{"compound": "monoclinic BaAuScTe3", "space_group": "P21/m, monoclinic", "method": "r2SCAN+rVV10", "C44 [GPa]": 21.4, "C55 [GPa]": 14.7, "C66 [GPa]": 35.7, "C15 [GPa]": -7.9, "C25 [GPa]": -3.7, "C35 [GPa]": 5.1}
{"compound": "tetragonal SrPt2O4", "space_group": "I41/a, tetragonal", "method": "DFT (r2SCAN)", "free-carrier plasma energy without interband screening [eV]": 2.22, "smallest principal value of unscreened ħω_p [eV]": 1.94, "lowest-energy plasmon [eV]": 2.13, "width of the transparency window above the plasmon [eV]": 0.54, "localized surface plasmon resonance quality factor −ε1/ε2 at 633 nm": 0.23, "opaque-surface solar absorptance α_sol [%]": 54}
{"compound": "orthorhombic CaNi5Cu7", "space_group": "Imm2, orthorhombic", "method": "DFT (r2SCAN)", "volume dependence of the magnetic moment, ∂ln m/∂ln V": 9.96, "bulk modulus B [GPa]": 145}
{"compound": "tetragonal Sc5Mg2Rh2Pd", "space_group": "P4/mbm, tetragonal", "method": "DFT (r2SCAN)", "volume per atom [Å3/atom]": 20.5}
{"compound": "cubic CaLa3As4", "space_group": "Pm-3m, cubic", "method": "r2SCAN+rVV10", "average net Bader charge per Ca atom [e]": 1.44, "average net Bader charge per La atom [e]": 1.67, "average net Bader charge per As atom [e]": -1.61}
{"compound": "Li4Au3F12", "space_group": "Im-3", "method": "DFT (r2SCAN)", "on-site magnetic moment m_Au [μB]": 0.18, "on-site magnetic moment m_F [μB]": 0.03}
{"compound": "ZnCo(TeO3)Br2", "space_group": "Pccn", "method": "r2SCAN+U+rVV10", "volume per atom [Å3/atom]": 20.0}
{"compound": "rhombohedral Ti2Ir3Ga2", "space_group": "R-3m, rhombohedral", "method": "DFT (r2SCAN)", "minimum iridium–gallium bond distance d_min [Å]": 2.54, "minimum titanium–iridium bond distance d_min [Å]": 2.56}